First-principles data

[HSE06 on r2SCAN geometries] amorphous In-Ga-Zn oxide (In:Ga:Zn = 1:1:2), O atom (bonded to 1 In and 3 Zn; 2.74 Å from the defect) at interstitial H (charge +1; as a hydroxyl; nearest metals Zn at 2.5 Å, Zn at 2.6 Å, Zn at 2.6 Å, Zn at 2.9 Å and Zn at 3.0 Å) (remark: such values missed their lab check; a learned potential made the glass; includes a lasting rearrangement of the glass): oxygen-17 quadrupolar coupling C_Q = 2.05 MHz